Calculated properties

With GGA-PBEsol, we obtain for Cd2YBiO6 (space group R3) a lowest optical phonon at the zone centre (negative if imaginary) of 89.40 cm⁻¹.

Calculations on Cu$_8$Al (space group I4/mmm, #139) with GFN1-xTB (tight binding) yield a lowest optical phonon at the zone centre (negative if imaginary) of 28.41 cm⁻¹.

Calculations on Cd$_3$Zn$_3$SeTe$_5$ (space group P3m1, #156) (+2% uniaxial strain along [0001]) with GGA-PBEsol yield a lowest optical phonon at the zone centre (negative if imaginary) of 20.78 cm⁻¹.

Calculations on HfRuNiAl (space group F-43m, #216) with vdW-DF3-opt2 yield a lowest optical phonon at the zone centre (negative if imaginary) of 179.6 cm⁻¹.

With GGA-PBEsol, we obtain for Cs$_2$OsO$_2$F$_4$ (space group C2/m, #12) (+1.2% uniaxial strain along [001]) a lowest optical phonon at the zone centre (negative if imaginary) of 49.99 cm⁻¹.

With GGA-PBEsol, we obtain for Ni$_2$AuCu (space group Cmmm, #65) a lowest optical phonon at the zone centre (negative if imaginary) of 79.28 cm⁻¹.

Calculations on Mg$_6$TiO$_8$ (space group Fm-3m, #225) (+0.75% uniaxial strain along [001]) with SevenNet-0 (machine-learned potential) yield a lowest optical phonon at the zone centre (negative if imaginary) of 156.2 cm⁻¹.

With GGA-PBEsol, we obtain for SrZrPd$_2$ (space group P4/mmm, #123) (-0.5% biaxial strain in the (001) plane) a lowest optical phonon at the zone centre (negative if imaginary) of 67.16 cm⁻¹.

Calculations on RbYIn$_2$F$_6$ (space group R3, #146) with GGA-PBEsol yield a lowest optical phonon at the zone centre (negative if imaginary) of 40.05 cm⁻¹.

Calculations on BiSeBr (bismuth selenobromide) (space group P6$_3$mc, #186) (+0.75% biaxial strain in the (0001) plane) with PET-MAD-S 1.6+D3(BJ) (machine-learned potential) yield a lowest optical phonon at the zone centre (negative if imaginary) of 19.92 cm⁻¹.

With r²SCAN, we obtain for Na$_3$Sr$_3$AsSb$_2$ (space group P-62m, #189) (at 6 GPa) a lowest optical phonon at the zone centre (negative if imaginary) of 100.3 cm⁻¹, a mean electronic relative permittivity of 7.729 and a long-wavelength refractive index (mean over directions) of 2.780.

Calculations on K2CdGeS4 (space group C2) (on the lattice of K2CdSnS4) with r²SCAN yield a lowest optical phonon at the zone centre (negative if imaginary) of 56.81 cm⁻¹, a mean electronic relative permittivity of 4.101 and a long-wavelength refractive index (mean over directions) of 2.025.

Calculations on MgGa$_2$SeS$_2$Te (space group P1, #1) with r²SCAN yield a lowest optical phonon at the zone centre (negative if imaginary) of 75.83 cm⁻¹, a mean electronic relative permittivity of 5.791 and a long-wavelength refractive index (mean over directions) of 2.406.

Calculations on ordered Sr$_{0.5}$Ca$_{0.5}$AlSiO$_4$F (space group C2, #5) (-1.5% biaxial strain in the (010) plane) with GGA-PBEsol yield a lowest optical phonon at the zone centre (negative if imaginary) of 66.80 cm⁻¹, a mean electronic relative permittivity of 2.993 and a long-wavelength refractive index (mean over directions) of 1.730.

With r²SCAN, we obtain for Sr$_2$AlNbO$_6$ (strontium aluminum niobate) (space group I4/m, #87) (-2.4% uniaxial strain along [110]) (remark: doubtful) a lowest optical phonon at the zone centre (negative if imaginary) of -38.73 cm⁻¹, a mean electronic relative permittivity of 4.235 and a long-wavelength refractive index (mean over directions) of 2.058.

With GGA-PBEsol, we obtain for Au$_8$SeF$_6$ (space group R-3, #148) a lowest optical phonon at the zone centre (negative if imaginary) of -59.32 cm⁻¹.